θ-Al2O3 [C2/m], F on O's site next to interstitial H, charge +1, spin 1/2, on the O site with 3 Al at a mean 1.83 Å, about C1 symmetry, nucleus: O with 3 Al at 1.77 to 1.87 Å, 2.28 Å from the atom with the most spin | DD-PBE0 on HSE06 geometries (remark: this charge is never the stable one) | ¹⁷O A_iso -34.8 MHz | anisotropic ¹⁷O hyperfine coupling constant b (A∥ = a + 2b) -6.12 MHz | C_Q(¹⁷O) 3.31 MHz | local spin population from Voronoi analysis 0.035 electrons
monoclinic HfO2 [P21/c], Nb on Hf's site next to interstitial O, charge -2, spin 1/2, about C1 symmetry, nucleus: O with 2 Hf at 2.02 to 2.10 Å and 1 Nb at 2.05 Å, 2.05 Å from the atom with the most spin | HSE06 | ¹⁷O A_iso 2.90 MHz | anisotropic ¹⁷O hyperfine coupling constant b (A∥ = a + 2b) -4.53 MHz | C_Q(¹⁷O) -1.87 MHz | η_EFG 0.81 | local spin population from Voronoi analysis 0.038 electrons | PAW-sphere p spin population of the atom 0.010 electrons
monoclinic ZrO2 [P21/c], Hf on Zr's site next to Nb on Zr's site, charge -1, spin 1, about C1 symmetry, nucleus: O with 3 Zr at 2.15 to 2.23 Å and 1 Nb at 2.28 Å, 2.28 Å from the atom with the most spin | r2SCAN on HSE06 geometries (remark: in a test radical the isotropic part was over 25% off the all-electron value) | ¹⁷O A_iso -1.64 MHz | anisotropic ¹⁷O hyperfine coupling constant b (A∥ = a + 2b) 1.38 MHz
low quartz (SiO₂), Liᵢ-Mg(Si) complex, charge 0, spin 1/2, about C1 symmetry, nucleus: O with 2 Si at 1.60 to 1.63 Å, 2.53 Å from the atom with the most spin | r2SCAN on HSE06 geometries (remark: in a test radical the isotropic part was over 25% off the all-electron value) | ¹⁷O A_iso -11.7 MHz | anisotropic ¹⁷O hyperfine coupling constant b (A∥ = a + 2b) -11.9 MHz
ordered Hf₀.₅Zr₀.₅O₂ [Pc, monoclinic], F(O)-C(O) complex, polar orthorhombic phase, Hf and Zr in alternate (001) planes, charge -2, spin 1/2, on the O site with 1 Hf and 2 Zr at a mean 2.11 Å and the O site with 2 Hf and 2 Zr at a mean 2.19 Å, about C1 symmetry, nucleus: O with 2 Zr at 2.01 to 2.20 Å and 1 Hf at 2.08 Å, 2.2 Å from the atom with the most spin | DD-PBE0 on HSE06 geometries | ¹⁷O A_iso -5.75 MHz | anisotropic ¹⁷O hyperfine coupling constant b (A∥ = a + 2b) -3.87 MHz | C_Q(¹⁷O) 1.90 MHz | local spin population from Voronoi analysis 0.057 electrons
rutile GeO2 [P42/mnm], Ag on Ge's site, charge -1, spin 1, about D2h symmetry, nucleus: O with 2 Ge at 1.82 Å and 1 Ag at 2.04 Å, 2.04 Å from the atom with the most spin, mean of 2 alike | r2SCAN on HSE06 geometries (remark: in a test radical the isotropic part was over 25% off the all-electron value) | ¹⁷O A_iso -59.6 MHz | anisotropic ¹⁷O hyperfine coupling constant b (A∥ = a + 2b) -11.7 MHz
monoclinic Ga₂O₃, Mg(Ga)-Fe(Ga) complex, charge -1, spin 5/2, on the Ga site with 6 O at a mean 2.00 Å and the Ga site with 6 O at a mean 2.00 Å, about C1 symmetry, nucleus: O with 2 Ga at 1.83 to 1.84 Å and 1 Fe at 1.98 Å, 1.98 Å from the atom with the most spin | r2SCAN on HSE06 geometries (remark: in a test radical the isotropic part was over 25% off the all-electron value) | ¹⁷O A_iso -18.0 MHz | anisotropic ¹⁷O hyperfine coupling constant b (A∥ = a + 2b) -1.91 MHz